First-principles data

| formula | symmetry | system | method | result |
|---|---|---|---|---|
| perovskite caesium calcium fluoride | - | +1% (001) biaxial strain | GGA-PBEsol | energy relative to the unstrained cell 1.198 meV/atom; mean in-plane stress, positive in tension 1.146 GPa |
| Zn2STe | P63mc | - | PBEsol+D3(BJ) | lowest optical phonon at the zone centre (negative if imaginary) 30.52 cm⁻¹ |